First-principles data

We ran r2SCAN with HSE06 band edges on Cu2GaAlSe4 [#121] and found that its p-type pinning level above the valence band edge is -0.34 eV and its E_C − E_F at the n-type dopability limit is 0.46 eV.
We ran hybrid DFT (HSE06) on a (001)-oriented surface of LiSr3IrO6 [#15] (O termination above LiSr, from the bulk band edges) and found that its conduction band minimum below the vacuum level is 3.2 eV.